{"compound": "ε-molybdenum(VI) oxide", "system": "freestanding sheet, 3-layer-thick film", "observed": "MoO3 (Pnma): electron affinity 6.4 eV", "method": "LDA", "E_vac − E_CBM [eV]": 7.08}
{"compound": "wurtzite SiGe", "space_group": "P63mc", "system": "(11-20) surface, 5.8 Å film, hydrogen-capped", "method": "r²SCAN", "E_vac − E_CBM [eV]": 2.81}
{"compound": "HfSeS", "space_group": "P3m1", "system": "freestanding sheet, 3-layer-thick film", "method": "LAK", "remark": "doubtful", "E_vac − E_CBM [eV]": 4.89}
{"compound": "GaInNAs", "space_group": "P3m1", "system": "(11-20) face, thickness t = 3.6 Å", "method": "GGA-PBEsol", "E_vac − E_CBM [eV]": 3.80}
{"compound": "Ti2HfSi3C6", "space_group": "Cm", "system": "(010) face, thickness t = 4.8 Å", "method": "GGA-PBEsol", "E_vac − E_CBM [eV]": 4.26}
{"compound": "InTeI", "system": "sheet", "method": "r²SCAN", "E_vac − E_CBM [eV]": 4.09}
{"compound": "Bi5SbTe9", "system": "sheet", "method": "HSE06@PBE", "E_vac − E_CBM [eV]": 4.25}
{"compound": "boron nitride", "system": "freestanding sheet", "method": "GGA-PBEsol", "E_vac − E_CBM [eV]": 1.26}
{"compound": "Cd2Pb3Te5", "space_group": "C2/m", "system": "(100) face, thickness t = 6.4 Å", "method": "GGA-PBE", "E_vac − E_CBM [eV]": 4.53}
{"compound": "α-SnS", "space_group": "Pnma", "system": "(010) surface, 6.0 Å film", "observed": "SnS (Pnma): electron affinity 3.65 eV (single crystal, 300 K, XPS and IPES)", "method": "LDA", "remark": "doubtful", "E_vac − E_CBM [eV]": 4.34}
{"compound": "GeSb2Se2Te2", "space_group": "R3m", "system": "freestanding sheet, 1L", "method": "r²SCAN+rVV10", "remark": "doubtful", "E_vac − E_CBM [eV]": 4.89}
{"compound": "magnesium titanate", "system": "Cl atom occupying an O lattice site in a sheet, substituted fraction x = 1/18", "method": "HSE", "remark": "doubtful", "E_vac − E_CBM [eV]": 1.58}
{"compound": "alpha-quartz GeO2", "space_group": "P3221", "system": "(0001) surface, 9.6 Å film", "method": "LDA", "E_vac − E_CBM [eV]": 5.25}
{"compound": "ordered GeSe0.25S0.75", "system": "freestanding sheet", "method": "HSE", "E_vac − E_CBM [eV]": 2.93}
{"compound": "VTaO5", "space_group": "P21/m", "system": "(010) face, thickness t = 3.7 Å", "method": "GGA-PBEsol", "E_vac − E_CBM [eV]": 5.04}
{"compound": "AlN", "system": "sheet", "method": "HSE", "E_vac − E_CBM [eV]": 2.09}